DFT results

Formula; Symmetry; System; experiment; Method; Remark; avg. mh* at the HSE06 level [m₀]
AgOF; P21/c; carriers: holes; -; HSE06 with spin-orbit coupling where it matters, averaged at 300 K, over all directions; -; 1.58
GaGeTe; R-3m; -; -; HSE06 with spin-orbit coupling where it matters, averaged at 300 K, over all directions; -; 0.22
CdGe2I6; P-31m; -; -; HSE06 with spin-orbit coupling where it matters, averaged at 300 K; -; 0.82
SrLaMgRuO6; Pc; -; -; HSE06 with spin-orbit coupling where it matters, averaged at 300 K, over all directions; without spin-orbit coupling; 3.69
BaCaTi2O6; Pmm2; -; -; HSE06 with spin-orbit coupling where it matters, averaged at 300 K, over all directions; -; 1.45
Ca7SnN6; Ibam; -; -; HSE06 with spin-orbit coupling where it matters, averaged at 300 K, over all directions; -; 3.15
chalcopyrite silver aluminum ditelluride; -; carriers: holes; -; HSE06 with spin-orbit coupling where it matters, averaged at 300 K, over all directions; -; 0.51
InGaSeS2; Cmc2_1; -; -; HSE06 with spin-orbit coupling where it matters, averaged at 300 K, over all directions; -; 0.97
AgZn2InS4; I-42m; -; -; HSE06 with spin-orbit coupling where it matters, averaged at 300 K, over all directions; -; 0.78
Cd3SbBr2Cl; Pm; -; -; HSE06 with spin-orbit coupling where it matters, averaged at 300 K; -; 0.36
Sr2AuTaO6; P2_1/m; -; -; HSE06 with spin-orbit coupling where it matters, averaged at 300 K, over all directions; -; 6.55
ZnAlON; Pmc21; -; -; HSE06 with spin-orbit coupling where it matters, averaged at 300 K, over all directions; -; 1.09
Na2AuAs; Cmcm; carriers: holes; -; HSE06 with spin-orbit coupling where it matters, averaged at 300 K, over all directions; -; 0.33
CuInSiSe4; I-4; -; -; HSE06 with spin-orbit coupling where it matters, averaged at 300 K, over all directions; -; 0.72
AgInSeS; Cc; carriers: holes; -; HSE06 with spin-orbit coupling where it matters, averaged at 300 K, over all directions; -; 0.64
SnP2Se6; R3; -; -; HSE06 with spin-orbit coupling where it matters, averaged at 300 K, over all directions; -; 0.97
Cu2Ga2SeS3; C2; -; -; HSE06 with spin-orbit coupling where it matters, averaged at 300 K, over all directions; -; 0.70
GeIBr; R-3m; -; -; HSE06 with spin-orbit coupling where it matters, averaged at 300 K; -; 2.17
GaAl3N4; Pm; -; -; HSE06 with spin-orbit coupling where it matters, averaged at 300 K, over all directions; -; 1.77
AgAl3As2Te2; P-4m2; -; -; HSE06 with spin-orbit coupling where it matters, averaged at 300 K, over all directions; -; 0.67
Ca4HfN4; P-1; -; -; HSE06 with spin-orbit coupling where it matters, averaged at 300 K, over all directions; -; 2.53
alpha-germanium(II) telluride; -; -; hole mass 0.3 m_e (2e+20 carriers per cm³, density-of-states); HSE06 with spin-orbit coupling where it matters, averaged at 300 K; -; 0.20
LiBeP; P4/nmm; -; -; HSE06 with spin-orbit coupling where it matters, averaged at 300 K, over all directions; -; 0.394
2H-LiNbSe2; -; carriers: holes; -; HSE06 with spin-orbit coupling where it matters, averaged at 300 K, over all directions; -; 0.61